RPBE on r²SCAN geometries run on interstitial Mo in amorphous TaC, geometry-optimized from the largest cavities, site average (remark: not checked against measurements; a learned potential made the glass; an estimate, as the glass settled further at some sites; the glass settled further at some sites) finished: solution energy relative to bulk Mo = -0.30 eV
r²SCAN+rVV10 run on Ir(111) + 1/4 ML O (fcc hollows, 2×2), band of the bend of CH bonded to two C and Pt (mixed with the C-C stretch of CH bonded to two C and Pt; the 3rd highest in wavenumber of 6 such; one mode per cell) at the reacting site after the step Pt(MeCp)Me3 → C9H15Pt* + H* (Pt(MeCp)Me3 dissociates at a C-H bond of the ring's methyl), cell area 1.0 nm² (remark: the product may have lower forms) finished: fraction of the band's vibrational character from the assigned motion = 54 %
PBEsol run on In_4 adsorbed on C54-phase TiSi2(001), clean surface, lowest-lying isomer found, unreacted with the support (remark: the same calculation in r2SCAN+rVV10 missed its lab check; rests on an intact structure that is metastable against reacting with the surface; the thin slab distorts; the surface is metastable, as it has a lower form) finished: island binding energy per atom with respect to well-separated adatoms (> 0 if bound) = 0.26 eV, single-atom removal energy, referenced to an isolated adatom on the surface = 0.40 eV, binding energy relative to separate adsorbed clusters of 2 and 2 atoms (positive if bound) = 0.05 eV
binary-encounter-Bethe (BEB) theory on Hartree-Fock orbitals with an ωB97M-V threshold run on gaseous Mo(C6H6)2, name: bis(benzene)molybdenum (remark: not checked against measurements) finished: electron-impact TICS at 8 eV = 2.28 Å², electron-impact TICS at 10 eV = 4.26 Å², electron-impact TICS at 12 eV = 6.67 Å², electron-impact TICS at 15 eV = 10.4 Å²
r²SCAN+rVV10 run on amorphous phase of Si2N2O, reaction Si-O + H2S → Si-SH + H-O of one molecule with one Si-O bond, at one 1.63 Å bond picked for a low transition state and for a low product, with the attacked Si bonded to 3 O and 1 N, and the leaving O to 2 Si at an angle of 120° to the bond, in the product (remark: a learned potential made the glass; the attacked bond doesn't fully break) finished: distance of the departing oxygen atom from the attacked silicon atom = 1.88 angstrom, Si–S distance (attacked atom to the molecule's S) = 2.16 angstrom, distance between the attacking molecule's sulfur and the transferring hydrogen = 2.83 angstrom, distance of the transferred hydrogen atom from the leaving oxygen atom = 1.00 angstrom
detailed balance with unit sticking on optB88-vdW//rev-vdW-DF2 run on CHCCHCO_ads on rhodium (100) (remark: the same calculation in rev-vdW-DF2 missed its lab check on binding energies) finished: log10 of the thermal desorption rate constant k_des in s⁻¹ at 200 °C = -26.5, log10 of the thermal desorption rate constant k_des in s⁻¹ at 300 °C = -18.5, log10 of the thermal desorption rate constant k_des in s⁻¹ at 400 °C = -12.9
PW6B95-D3(BJ)//ωB97X-D3(BJ) run on gas-phase ligand-exchange reaction NbH2F3 + AlH3 → NbH3F2 + AlH2F (remark: not checked against measurements) finished: ΔH of reaction at 298 K = -60.5 kJ/mol
r²SCAN+rVV10//rev-vdW-DF2 run on AlCl3 on Al-terminated θ-CuAl2(001) at a dmap precoverage of 2.2 per nm², 1.83 nm² cell, dmap: 1-dimethylamino-2-propoxide (remark: the same calculation in rev-vdW-DF2 missed its lab check on clean surfaces; the surface itself rearranges; the layer rearranges into a higher form than its reference, and a lower one may exist) finished: ΔE_ads (negative for stable adsorption) = -2.21 eV
optB88-vdW//rev-vdW-DF2 run on reaction Al(EtCp)Cl* → Al(EtCp)* + Cl* on Al-terminated NiAl(100) (remark: this method puts whole depositions too far uphill; an adsorbate's ring lies on the surface, and has nearly left its metal) finished: surface reaction energy ΔE, each adsorbate in its own cell = -0.09 eV
HSE06 run on rutile germanium oxide (#136), Al–F complex (Al_Ge–F_O), ground-state configuration in each charge state (remark: not checked against measurements) finished: V_rel (q = 0) = 0.8 Å³, strain derivative of the formation energy in charge state 0 under tensile biaxial strain in the (001) plane = -32 meV/%, slope of defect formation energy vs. axial tensile strain, uniaxial stress in the [100] direction, q = 0 = -9 meV/%
LDA run on 1L PbSnSSe (SnS-type, top Sn/Se, bottom Pb/S), structural relaxation initialized in a polar state (remark: not checked against measurements; it has no polar well) finished: in-plane lattice constant along armchair = 4.163 angstrom, a_zigzag = 4.164 angstrom, thickness d (outermost atomic plane to outermost atomic plane) = 2.74 angstrom, ferroelectric displacement of the metal atoms in the armchair direction = -0.002 angstrom, V(top vacuum) − V(bottom vacuum) = -0.610 V
HSE06 run on wurtzite AlN (P63mc), Zr on Al's site, charge -1, spin 1, about C3v symmetry, nucleus: Zr with 5 N at 2.14 to 2.66 Å, part of the defect and with the most spin (remark: hardly checked against measurements for such a metal; the orbital term is left out, and may be large; the isotropic part lacks core polarization) finished: ⁹¹Zr dipolar hyperfine term T (A∥ = a_iso + 2T) = -6.67 MHz
HSE06-D3(BJ)//r²SCAN+rVV10 run on β-Si3N4(0001) surface with 6.0 OH groups and 6.0 NH groups per nm², etch step (*N)2Si(OH)2 + H2O(g) + H2O(g) → (*N)Si(OH)3 + *NH + H2O(g) (H2O breaking the Si-N back bond, with a second H2O as the proton's relay; once the site has reacted with 1 H2O; the site also has a dative bond to *NH2), 1.50 nm² surface cell (remark: one edge is a state of the slab's back; the saddle covers only part of the step; the surface is metastable, as it has a lower form) finished: calculated electronic gap of the thin slab model at the TS geometry, counting surface states = 5.01 eV
HISS run on magnesia (#225), C substituting for O, overall spin moment 1 μB when the defect charge is +3, 2 μB when it is +2, metastable arrangement when it is +2 (remark: it has rearranged away from the named sites; one charge is never the lowest (negative U); such values missed their lab check) finished: reorganisation energy λ for q = +3, starting at the q = +2 equilibrium geometry = 1.69 eV, Huang–Rhys factor for lattice relaxation after the charge-state change +2 → +3, evaluated in charge state +3 = 42, 1D effective phonon energy ħΩ, charge +3, +3/+2 CCD = 34 meV, reorganisation energy λ for q = +2, starting at the q = +3 equilibrium geometry = 1.72 eV, Huang–Rhys factor for lattice relaxation after the charge-state change +3 → +2, evaluated in charge state +2 = 39, 1D effective phonon energy ħΩ, charge +2, +3/+2 CCD = 38 meV
HSE06 on r²SCAN geometries run on amorphous mixed oxide of indium, gallium and zinc in the atomic proportions 10:1:1, In atom (bonded to 4 O; 3.36 Å from the defect) at interstitial H (charge +1; as a hydroxyl; nearest metals In at 2.5 Å, In at 2.6 Å, In at 2.6 Å, In at 2.8 Å and In at 3.1 Å) (remark: such values missed their lab check, which had only other elements; a learned potential made the glass; includes a lasting rearrangement of the glass) finished: ¹¹⁵In quadrupolar coupling constant C_Q = 330 MHz
r²SCAN+rVV10 run on Hf0.5Zr0.5O2 (polar orthorhombic, No. 29) doped with Ge and Ce on 3.12% and 3.12% of the cation sites respectively, stress-free, Hf15Zr15GeCeO64 SQS supercell, one configuration finished: crystallographic density = 8.140 g/cm3, effective polar-mode frequency = 304 1/cm
r2SCAN run on cubic scandium(III) oxide (#206), Al–F complex (Al_Sc–F_O), charge -1, C1 symmetry, atom: the defect's F, with 1 Al, 3 Sc and 3 O as neighbours finished: Einstein frequency along the stiffest axis (all other atoms fixed) = 413 1/cm, second-highest vibrational wavenumber from the single-atom partial Hessian (all other atoms frozen) = 292 1/cm, lowest vibrational wavenumber from the single-atom partial Hessian (all other atoms frozen) = 263 1/cm
LC-ωPBE-D3(BJ)/SMD//B3LYP-D4 run on Zr–O bond cleavage in the zirconium silicate cluster model Zr(OSiH3)2(OH)–OSiH3 by HF with H3O⁺ in aqueous solution, via initial addition of the incoming ligand to the metal, 1 M etchant as a preformed complex, 3 added explicit waters (remark: this method missed its lab check; includes the metal's uptake of water; the metal may hold too few waters; forms with a further bridge, which can be much lower, were left out) finished: relative Gibbs energy of TS3 (Zr-O scission, 25 °C, separated reactants = 0) = -58.2 kJ/mol, ΔGPC relative to isolated reactants (T = 25 °C) = -69.2 kJ/mol
rev-vdW-DF2 run on OH* scission (→ H* + O*) on HfSi(210), Si-terminated, with lattice parameters b < c < a (remark: this method missed its lab check) finished: transition-state energy relative to the adsorbed reactant = 1.13 eV
PBEsol run on rhombohedral perovskite lanthanum aluminum oxide, Cl–vacancy complex (Cl_O–V_O), lowest-energy structure on the migration pathway (remark: rough, as the host's stress is far from linear; the pair may not be bound; a rival form or path lies close; not checked against measurements) finished: ΔV_rel (q = +3, EF = EV) = 16.2 Å³, relaxation volume ΔV_rel of the +3 charge state, Fermi energy at the conduction band edge = 12.7 Å³
r²SCAN on HSE06 geometries run on monoclinic ZrO2 (P21/c), F on O's site next to Ti on Zr's site, charge 0, spin 1/2, on the O site with 3 Zr at a mean 2.09 Å, about C1 symmetry, nucleus: Zr with 7 O at 2.06 to 2.29 Å, 3.38 Å from the atom with the most spin (remark: not checked against measurements) finished: e²qQ/h (⁹¹Zr) = -20.7 MHz
r²SCAN-D4//ωB97X-D3(BJ) run on gas-phase silylation Ru(acac)2(CO)2 + SiH2Cl2 → Ru(SiHCl2)(acac)(CO)2 + Hacac, Hacac: acetylacetone (enol), acac: acetylacetonate (remark: not checked against measurements; part of the path wasn't followed, so the barrier may be higher) finished: ΔH‡(298 K) relative to separated reactants on the singlet surface = 72.6 kJ/mol
r²SCAN on HSE06 geometries run on hexagonal gallium(III) nitride, As–Li complex (As_N–Li_Ga), charge +1, spin 1/2, about C1 symmetry, nucleus: Ga with 3 N at 1.91 to 1.94 Å and 1 As at 2.46 Å, 2.46 Å from the atom with the most spin (remark: a lower, rearranged state exists) finished: ⁶⁹Ga nuclear quadrupole coupling eQV_zz/h = 28.4 MHz, Voronoi spin population of the atom = 0.047 electrons
r²SCAN+rVV10 on r²SCAN geometries run on interstitial La atom in amorphous hydrogenated silicon carbonitride, a-SiCN:H, containing 39 at.% H, q = 0, ensemble mean over amorphous models, lowest-energy site in each (remark: not checked against measurements; the glass is a bond-switching model) finished: solution energy relative to bulk La = -0.59 eV